Simulation summary

Calculations on orthorhombic TlGeI3 (No. 62) with r²SCAN+rVV10 yield a calculated density of 6.09 g cm⁻³, an energy above the lowest-energy combination of other phases of -3 meV/atom and a cohesive energy of the solid of 2.64 eV/atom.

With DFT (r2SCAN), we obtain for monoclinic Cs3Mg(PH2)2(PO4) (No. 4) a calculated density of 3.02 g cm⁻³, an energy above the lowest-energy combination of other phases of 61 meV/atom and a cohesive energy of the solid of 3.72 eV/atom.

Calculations on HoThAl4 (Immm) with DFT (r2SCAN) yield a calculated density of 6.43 g cm⁻³ and an electronic DOS g(EF) of 0.304 per eV per atom.

Calculations on tetragonal KYNi4As4 (No. 123) with DFT (r2SCAN) yield a calculated density of 6.09 g cm⁻³, a cohesive energy of the solid of 4.13 eV/atom and an electronic DOS g(EF) of 0.49 per eV per atom.

With r²SCAN+rVV10, we obtain for CsPd3Pb5 (P6/mmm) a calculated density of 9.80 g cm⁻³, an energy above the lowest-energy combination of other phases of 57 meV/atom, a cohesive energy of the solid of 3.54 eV/atom and an electronic DOS g(EF) of 0.74 per eV per atom.

Calculations on trigonal Tl2SnF6 (No. 164) with DFT (r2SCAN) yield a calculated density of 7.02 g cm⁻³, an energy above the lowest-energy combination of other phases of -56 meV/atom and a cohesive energy of the solid of 3.88 eV/atom.

Calculations on monoclinic CaLaIr2P (No. 5) with DFT (r2SCAN) yield a calculated density of 9.49 g cm⁻³, an energy above the lowest-energy combination of other phases of 155 meV/atom, a cohesive energy of the solid of 5.63 eV/atom and an electronic DOS g(EF) of 0.40 per eV per atom.

With DFT (r2SCAN), we obtain for cubic LaNi4Ag (No. 216) a calculated density of 9.01 g cm⁻³, an energy above the lowest-energy combination of other phases of 87 meV/atom, a cohesive energy of the solid of 4.37 eV/atom and an electronic DOS g(EF) of 0.64 per eV per atom.

With DFT-PBEsol, we obtain for tetragonal YTa5Ru4 (No. 123) a calculated density of 13.85 g cm⁻³ and an electronic DOS g(EF) of 0.86 per eV per atom.

Calculations on LaPd3B (Pm-3m) with r²SCAN+rVV10 yield a calculated density of 9.31 g cm⁻³, an energy above the lowest-energy combination of other phases of 177 meV/atom, a cohesive energy of the solid of 5.33 eV/atom and an electronic DOS g(EF) of 0.80 per eV per atom.

With DFT (r2SCAN), we obtain for monoclinic Na3RhF6 (No. 14) a calculated density of 3.80 g cm⁻³, an energy above the lowest-energy combination of other phases of -55 meV/atom and a cohesive energy of the solid of 3.98 eV/atom.

With DFT (r2SCAN), we obtain for tetragonal Co2TlAs2 (No. 139) a calculated density of 8.19 g cm⁻³, an energy above the lowest-energy combination of other phases of 79 meV/atom, a cohesive energy of the solid of 3.54 eV/atom and an electronic DOS g(EF) of 0.56 per eV per atom.

Calculations on tetragonal ScCu2 (No. 139) with DFT (r2SCAN) yield a calculated density of 6.42 g cm⁻³, a cohesive energy of the solid of 4.18 eV/atom and an electronic DOS g(EF) of 0.364 per eV per atom.

Calculations on B2 osmium monosilicide with DFT (r2SCAN) yield a calculated density of 14.33 g cm⁻³, a cohesive energy of the solid of 6.74 eV/atom and an electronic DOS g(EF) of 0.131 per eV per atom. Measurements on OsSi (Pm-3m) find a density of 13.98 g/cm³ (CsCl type).

With r²SCAN+D4, we obtain for zinc-blende ZnTe a calculated density of 5.68 g cm⁻³ and an energy above the lowest-energy combination of other phases of -381 meV/atom. Measurements on it find a density of 5.636 g/cm³ (cubic, single crystal, 298 K).

Calculations on SrGaGeH (P3m1) with DFT (r2SCAN) yield a calculated density of 5.00 g cm⁻³, an energy above the lowest-energy combination of other phases of -51 meV/atom and a cohesive energy of the solid of 3.30 eV/atom.